DFT results

| Formula | Symmetry | System | Method | Remark | Ionization energy [eV] |
|---|---|---|---|---|---|
| CaBiO2I | Cmcm, no. 63 | (110) face, 10.5 Å thick | r2SCAN+rVV10 | - | 5.43 |
| HgVO3 | P-1, no. 2 | nanosheet, 1-layer-thick film | rVV10 | - | 7.92 |
| Cd3SSe2 | P6_3mc, no. 186 | (10-10) face, 7.3 Å thick | HSEsol | - | 6.30 |
| FeTeO3F | P2_1/c, no. 14 | (001) face, 12.3 Å thick | HSE | not the ground state | 6.70 |
| RbVBr3 | P6_3/mmc, no. 194 | (10-10) face, 6.3 Å thick | GGA-PBEsol | - | 2.59 |
| Pb2SeO4F2 | C2/c, no. 15 | (001) face, 8.3 Å thick | LDA | - | 6.41 |
| ZrSn2S6 | P-31m | sheet, 3 layers | HISS+SOC | - | 7.86 |
| InGaAsSb | P3m1 | (11-20) surface, 8.6 Å film | GGA-PBEsol | - | 4.92 |
| In4GaAs2Sb3 | Imm2 | (100) surface, 8.9 Å film | LDA | - | 4.74 |
| K2UO4 | I4/mmm, no. 139 | (001) face, 19.8 Å thick | PBEsol+SOC | - | 3.41 |
| HfP2O6F2 | P-3m1 | sheet, 3 layers | MGGAC | - | 8.71 |
| Cd2ZnSe3 | P31m, no. 157 | (10-10) face, 18.8 Å thick | r²SCAN | - | 5.96 |
| MgSn5Te6 | C2/m, no. 12 | (010) face, 13.2 Å thick | vdW-DF3-opt1 | - | 4.72 |
| WMoS4 | Pc | sheet, 2 layers | r2SCAN+D3(BJ) | doubtful | 5.52 |
| BaCaAs2 | P-6m2, no. 187 | (11-20) face, 11.8 Å thick | HISS+SOC | - | 3.11 |
| K2CdSbH | P2_1/m, no. 11 | (010) face, 7.2 Å thick | HSE | - | 3.66 |